compound; symmetry; theory; remark; result
AlGaSb2O8; P2; r2SCAN meta-GGA; doubtful; hole mass (harmonic mean over directions) 2.455 m_e
Ag3AuO6; P1; r2SCAN meta-GGA; -; "hole mass (harmonic mean over directions) 2.745 m_e; energy of mixing from Ag2O3 and Au2O3 in the Fdd2 structure -9.363 meV/atom"